Simulation summary

| crystal | space group | theory | result |
|---|---|---|---|
| tetragonal Sc2Ir5AlB2 | P4/mbm, tetragonal | r2SCAN meta-GGA | heat of formation -1.00 eV per atom |
| chalcopyrite-type LiPN2 | - | diffusion Monte Carlo on cohesion (with LDA's fixed nodes, against r2SCAN) | change in cohesive energy on going from DFT to diffusion QMC -0.02 eV per atom |
| orthorhombic RbFe2S3 | Cmcm, orthorhombic | r2SCAN+rVV10 | net magnetization 0.00 μ_B/atom |
| TiVRu4Ge2 | R-3m | r2SCAN meta-GGA | largest atomic magnetic moment 1.00 Bohr magnetons; magnetic polarization J 0.00 T; magnitude of the spin polarisation P at the Fermi energy 0.00 %; E(lowest non-FM order) − E(FM) -7 meV per magnetic atom |